Crystal, Space group, Case, Method, Remark, Result, experiment
monoclinic AgCu, P2_1/m, -, HISS, -, density of electronic states g(E) within roughly 0.2 eV on either side of the Fermi level 0.249 states/eV per atom; avg. Fermi velocity vF 13.00 10⁵ m/s, -
hexagonal MgZr8, P6/mmm, -, v2-sregTM, -, density of electronic states g(E) within roughly 0.2 eV on either side of the Fermi level 0.904 states/eV per atom, -
tetragonal As2OSc2Tl2, I4/mmm, -, DFT-HSE06, -, density of electronic states g(E) within roughly 0.2 eV on either side of the Fermi level 0.071 states/eV per atom, -
YSc2S3, P-3m1, -3% uniaxial strain along [11-20], DFT (LDA), -, density of electronic states g(E) within roughly 0.2 eV on either side of the Fermi level 0.484 states/eV per atom, -
tetragonal AlRu5Ti4, P4/mmm, -, SG4, -, density of electronic states g(E) within roughly 0.2 eV on either side of the Fermi level 0.252 states/eV per atom, -
trigonal Ni4PtRh5, P3m1, uniaxial [0001] strain of -2.4%, DFT-r2SCAN, -, density of electronic states g(E) within roughly 0.2 eV on either side of the Fermi level 1.323 states/eV per atom; spin polarization around the Fermi energy -14.64 %; maximum local spin moment 0.959 μ_B, -
hexagonal Co3Ni2Y, P6/mmm, parallel spins, PBEsol+SOC, -, density of electronic states g(E) within roughly 0.2 eV on either side of the Fermi level 1.244 states/eV per atom; maximum local spin moment 1.428 μ_B; largest magnitude of the atomic orbital moment μL 0.089 μ_B, -
rhombohedral Al2SeSi, R-3m, -, DFT-PBEsol, -, density of electronic states g(E) within roughly 0.2 eV on either side of the Fermi level 0.316 states/eV per atom; avg. Fermi velocity vF 8.939 10⁵ m/s, -
CaBiF6, C2/m, -, rev-vdW-DF2, -, density of electronic states g(E) within roughly 0.2 eV on either side of the Fermi level 0.582 states/eV per atom, -
trigonal Pt2S2Se4Ta, P3m1, using the TaSn2S2Se4 cell parameters, r²SCAN+rVV10, -, density of electronic states g(E) within roughly 0.2 eV on either side of the Fermi level 0.259 states/eV per atom, -
tetragonal CoIn6, P4/mmm, uniaxial [100] strain of -1%, DFT-HSE06, -, density of electronic states g(E) within roughly 0.2 eV on either side of the Fermi level 0.487 states/eV per atom; E_strained − E_unstrained 0.555 meV per atom; uniaxial stress σ (positive in tension) -0.743 GPa, -
tetragonal MoTi4, I4/m, uniaxial [100] strain of +1.5%, DFT-PBEsol, -, density of electronic states g(E) within roughly 0.2 eV on either side of the Fermi level 1.544 states/eV per atom; E_strained − E_unstrained 1.018 meV per atom; uniaxial stress σ (positive in tension) 1.632 GPa, -
monoclinic AlMo8, C2/m, -, DFT-PBEsol, doubtful: it relaxed to a cell whose proportions differ from the given one's by over 8%, density of electronic states g(E) within roughly 0.2 eV on either side of the Fermi level 0.560 states/eV per atom, -
tetragonal Au3CuLa2Sn4, P-4m2, +1.6% (110) biaxial strain, DFT-PBEsol, -, density of electronic states g(E) within roughly 0.2 eV on either side of the Fermi level 0.411 states/eV per atom; E_strained − E_unstrained 4.679 meV per atom; mean in-plane normal stress in the tension-positive convention 2.072 GPa, -
rhombohedral CoO6WY2, R-3, using the Y2CoCrO6 cell parameters, WC, -, density of electronic states g(E) within roughly 0.2 eV on either side of the Fermi level 0.633 states/eV per atom; spin polarization around the Fermi energy -19.71 %; maximum local spin moment 1.741 μ_B, -
monoclinic PdS6Ta2, C2/m, "+1.5% biaxial strain in (001), no Poisson relaxation", rev-vdW-DF2, -, density of electronic states g(E) within roughly 0.2 eV on either side of the Fermi level 0.105 states/eV per atom, -
tetragonal As2BGaSi4, I-4, -, DFT-PBEsol, -, density of electronic states g(E) within roughly 0.2 eV on either side of the Fermi level 0.041 states/eV per atom, -
cubic BCu2Pd6, Fm-3m, "+3% biaxial strain in (001), no Poisson relaxation", DFT-r2SCAN, -, density of electronic states g(E) within roughly 0.2 eV on either side of the Fermi level 0.459 states/eV per atom; mean in-plane normal stress in the tension-positive convention 8.904 GPa, -
post-perovskite Fe2O3, -, +2.4% (010) biaxial strain, DFT-r2SCAN, -, density of electronic states g(E) within roughly 0.2 eV on either side of the Fermi level 0.176 states/eV per atom; spin polarization around the Fermi energy 71.43 %; maximum local spin moment 4.130 μ_B; mean in-plane normal stress in the tension-positive convention 8.022 GPa, "unstrained Fe2O3 (α, corundum, R-3c): ordered moment 5 μB (for Fe, approximate, neutron diffraction)"
hexagonal MgPdPrPt, P6_3mc, -, DFT-PBEsol, -, density of electronic states g(E) within roughly 0.2 eV on either side of the Fermi level 2.379 states/eV per atom; spin polarization around the Fermi energy 82.67 %; maximum local spin moment 1.888 μ_B, -
monoclinic Ni2PbV, P2_1/m, using the VNi2Ge cell parameters, BEEF-vdW, -, density of electronic states g(E) within roughly 0.2 eV on either side of the Fermi level 0.771 states/eV per atom, -
C54 Ge2Ti, Fddd, +1% (010) biaxial strain, mBEEF, -, density of electronic states g(E) within roughly 0.2 eV on either side of the Fermi level 0.358 states/eV per atom, -
Sc4Li3Zn, P4/mmm, on the lattice of Sc4Pd3Zn, optB88-vdW, -, density of electronic states g(E) within roughly 0.2 eV on either side of the Fermi level 1.256 states/eV per atom, -
monoclinic Ag8HfZr, C2/m, uniaxial [100] strain of +3.6%, EV93, -, density of electronic states g(E) within roughly 0.2 eV on either side of the Fermi level 0.435 states/eV per atom, -
orthorhombic Sc4Se3Sn, Cmmm, using the Sc4GeSe3 cell parameters, DFT-r2SCAN, -, "density of electronic states g(E) within roughly 0.2 eV on either side of the Fermi level 0.420 states/eV per atom; arithmetic mean of the Voigt and Reuss shear moduli 53.83 GPa; isotropic Young's modulus in the Voigt–Reuss–Hill (VRH) scheme 136.2 GPa; Poisson's ratio (Voigt–Reuss–Hill average) 0.265; polycrystalline longitudinal elastic wave velocity vl 5.588 km/s; speed of sound (shear waves, polycrystal) 3.161 km/s", -
hexagonal AgCu7, P-6m2, -, WC, -, density of electronic states g(E) within roughly 0.2 eV on either side of the Fermi level 0.322 states/eV per atom, -
Ca3RuO6, C2/m, -, DFT-r2SCAN, -, density of electronic states g(E) within roughly 0.2 eV on either side of the Fermi level 0.361 states/eV per atom; spin polarization around the Fermi energy 100 %; maximum local spin moment 1.457 μ_B, -
trigonal NbSe4Te2V2, P3m1, without spin polarization, MS-B86bl, -, density of electronic states g(E) within roughly 0.2 eV on either side of the Fermi level 1.248 states/eV per atom, -
La2Pt3Ag3, Amm2, on the lattice of La2Pt3Hg3, optB88-vdW, -, density of electronic states g(E) within roughly 0.2 eV on either side of the Fermi level 0.515 states/eV per atom, -
Ge2SSe3, -, isolated sheet, DFT (LDA), -, density of electronic states g(E) within roughly 0.2 eV on either side of the Fermi level 0.279 states/eV per atom, -
rhombohedral GaGeMo3Nb3, R3, using the Nb3Mo3SnGe cell parameters, HISS, -, density of electronic states g(E) within roughly 0.2 eV on either side of the Fermi level 0.261 states/eV per atom, -
cubic Cu3Mg, Pm-3m, -, DFT-r2SCAN, -, density of electronic states g(E) within roughly 0.2 eV on either side of the Fermi level 0.296 states/eV per atom; arithmetic mean of the Voigt and Reuss shear moduli 47.16 GPa; isotropic Young's modulus in the Voigt–Reuss–Hill (VRH) scheme 124.1 GPa; C11 143.8 GPa; C12 96.13 GPa; C44 74.23 GPa, -